Calculated properties

compound; case; functional; remark; result
isolated He⁰–Zr⁰ atom pair; most stable electronic state found within the spin-unrestricted approach; scalar-relativistic MP2; unlike r2SCAN's; "net number of unpaired spins (1.5 Å apart) 2; net number of unpaired spins (1.6 Å apart) 2; net number of unpaired spins (1.8 Å apart) 2; net number of unpaired spins (2 Å apart) 2; net number of unpaired spins (2.2 Å apart) 2; net number of unpaired spins (2.4 Å apart) 2"
NH2NH adsorbed on Rh(111) precovered with 2.0 CH2CHCH2 per nm²; 1.01 nm² cell; rev-vdW-DF2; -; "net Bader charge on the adsorbate -0.19 e; work function change on adsorption -0.72 eV; highest harmonic wavenumber of the adsorbate 3360 cm-1"